Simulation summary

Calculations on WVS2Te2 (space group P-6m2, no. 187) with PBE+D3(BJ) yield a D$_{calc}$ of 7.633 g/cm³, an average nearest-neighbor distance ⟨d$_{NN}$⟩ of 2.546 Å, an a of 3.265 Å, a lattice parameter c of 13.06 Å and an average nearest-neighbor distance at the 6-coordinate W site of 2.434 Å.
With DFT-PBEsol, we obtain for monoclinic Hg$_2$SeTe (space group No. 3) a D$_{calc}$ of 9.140 g/cm³, an average nearest-neighbor distance ⟨d$_{NN}$⟩ of 2.640 Å, an a of 7.647 Å, a b of 4.384 Å, a lattice parameter c of 9.881 Å and a conventional-cell β of 90.24 °.
With DFT-PBEsol, we obtain for tetragonal TiCoCuAl (space group No. 99) a D$_{calc}$ of 6.490 g/cm³, an average nearest-neighbor distance ⟨d$_{NN}$⟩ of 2.493 Å, an a of 2.803 Å, a lattice parameter c of 6.426 Å and an average nearest-neighbor distance at the 14-coordinate Cu site of 2.756 Å.
Calculations on CdTiO3 (space group R3c) with DFT-PBEsol yield a D$_{calc}$ of 6.153 g/cm³, an average nearest-neighbor distance ⟨d$_{NN}$⟩ of 1.942 Å, an a of 5.346 Å, a lattice parameter c of 13.63 Å and an average nearest-neighbor distance at the 6-coordinate Cd site of 2.352 Å. Measurements on CdTiO3 (orthorhombic, Pnma) find a density of 6.5 g/cm³ (298 K).
With DFT-PBEsol, we obtain for orthorhombic Al$_4$SbAs$_3$ (space group No. 25) a D$_{calc}$ of 3.865 g/cm³, an average nearest-neighbor distance ⟨d$_{NN}$⟩ of 2.487 Å, an a of 4.102 Å, a b of 8.213 Å, a lattice parameter c of 5.796 Å and an average nearest-neighbor distance at the 4-coordinate Sb site of 2.628 Å.
Calculations on tetragonal Sr$_2$HfSnO$_6$ (space group No. 123) with DFT-PBE yield a D$_{calc}$ of 6.703 g/cm³, an average nearest-neighbor distance ⟨d$_{NN}$⟩ of 2.226 Å, an a of 4.140 Å, a lattice parameter c of 8.218 Å and an average nearest-neighbor distance at the 12-coordinate Sr site of 2.920 Å.
Calculations on W2MoNbS8 (space group P3m1) with PBE+D3(BJ) yield a D$_{calc}$ of 6.386 g/cm³, an average nearest-neighbor distance ⟨d$_{NN}$⟩ of 2.419 Å, an a of 3.187 Å, a lattice parameter c of 24.04 Å and an average nearest-neighbor distance at the 6-coordinate Nb site of 2.441 Å.
Calculations on GeWO5 (space group Pmma) with DFT-PBE yield a D$_{calc}$ of 7.168 g/cm³, an average nearest-neighbor distance ⟨d$_{NN}$⟩ of 1.898 Å, an a of 6.765 Å, a b of 3.731 Å, a lattice parameter c of 6.177 Å and an average nearest-neighbor distance at the 6-coordinate Ge site of 1.912 Å.
With DFT (LDA), we obtain for rock-salt SnSe (space group Fm-3m) a D$_{calc}$ of 6.403 g/cm³, an average nearest-neighbor distance ⟨d$_{NN}$⟩ of 2.948 Å, an a of 5.897 Å and an average nearest-neighbor distance at the 6-coordinate Sn site of 2.948 Å. As measured, it has a = 6.02 Å (cF8). As measured, SnSe (orthorhombic, Pnma) has a density of 6.179 g/cm³ (300 K).
With DFT-PBE, we obtain for rhombohedral Sc$_7$AlN$_8$ (space group No. 166) a D$_{calc}$ of 4.223 g/cm³, an average nearest-neighbor distance ⟨d$_{NN}$⟩ of 2.228 Å, an a of 3.162 Å, a lattice parameter c of 61.80 Å and an average nearest-neighbor distance at the 6-coordinate Al site of 2.147 Å.
With DFT-PBE, we obtain for cubic NiPdRh$_4$S$_8$ (space group No. 216) (-2.4% biaxial strain parallel to (001)) a D$_{calc}$ of 5.917 g/cm³, an average nearest-neighbor distance ⟨d$_{NN}$⟩ of 2.289 Å, a minimum first-shell distance around Rh of 2.353 Å, a longest Rh bond length in the first coordination shell of 2.404 Å and a perpendicular strain ε$_⊥$ along the (001) normal of 2.878 %.
With DFT-PBEsol, we obtain for orthorhombic LaTiNSe$_2$ (space group No. 24) a D$_{calc}$ of 6.154 g/cm³, an average nearest-neighbor distance ⟨d$_{NN}$⟩ of 2.374 Å, an a of 6.197 Å, a b of 6.377 Å, a lattice parameter c of 9.796 Å and an average nearest-neighbor distance at the 2-coordinate Se site of 2.618 Å.